Simulation summary

Calculations on Zn2PdCl6 (space group C2/c) with r2SCAN+rVV10 shifted to the HSE06 gap yield a refractive index at 589 nm (along b) of 1.78, a refractive index at 589 nm (along c) of 2.00 and a refractive index at 589 nm (perpendicular to the bc plane) of 2.05. With r2SCAN+U, we obtain for CrP2O7 (space group P21) a site moments (Cr) of 1.76 μB. With r2SCAN+rVV10 shifted to the HSE06 gap, we obtain for C12H8IN3 (space group P-1) a refractive index at long wavelengths of 2.01, an electronic permittivity of 4.03, a refractive index at 589 nm of 2.10, a birefringence at long wavelengths of 0.491, a birefringence at 589 nm of 0.584 and a Abbe number of 14. Calculations on PdPt2Bi4 (space group C2/m) with r2SCAN+rVV10 (remark: metallic, and in good metals electrons carry most of the heat) yield a bulk over shear modulus of 3.00, a longitudinal sound speed of 3.00 km/s, a transverse sound speed of 1.44 km/s, a mean sound speed of 1.62 km/s, a Debye temperature of 166 K and a minimum lattice thermal conductivity of 0.39 W/(m K). With DFT (r2SCAN), we obtain for Ca2Pd3PtSb4 (space group P-4m2) a permittivity at 633 nm (ε1) of -6.2 and a permittivity at 633 nm (ε2) of 7.8. Calculations on C14H10CuO4 (space group P21/c) with r2SCAN+rVV10 yield a magnetisation of 0.041 T. Calculations on TlMnNpCl6 (space group P-31c) with r2SCAN+U+rVV10 yield an energy above hull of 82 meV/atom, a density of 4.31 g/cm³ and a formation energy with spin-orbit coupling of -1.781 eV/atom. With DFT (r2SCAN), we obtain for Au2ZnAl6 (space group Immm) a mean Bader charge (Au) of -3.80 e, a mean Bader charge (Zn) of -2.59 e and a mean Bader charge (Al) of 1.70 e. Calculations on KCrF4 (space group Cmcm) with r2SCAN+U yield a mean spins with what they induce (Cr) of 3 μB. Calculations on C7H15F6N2O2P (space group P21) with hybrid DFT (HSE06) yield a calculated band gap of 6.42 eV. With DFT (r2SCAN), we obtain for CaAu4Ge2 (space group C2/m) a states at the Fermi level per eV per atom of its element (Ca 3d) of 0.14, a states at the Fermi level per eV per atom of its element (Au 5d) of 0.049, a states at the Fermi level per eV per atom of its element (Ge 4s) of 0.046 and a states at the Fermi level per eV per atom of its element (Ge 4p) of 0.24. With r2SCAN shifted to the HSE06 gap, we obtain for Ca10AlTi8TaSi10O50 (space group P-1) an onset of direct absorption at 1 per μm of 4.80 eV, a calculated onset above band gap of 0.26 eV, an onset of direct absorption at 10 per μm of 5.00 eV, a direct absorption at 589 nm of 0.00 per μm and an efficiency of an ideal solar cell 0.5 μm thick by direct absorption of 0.0 %.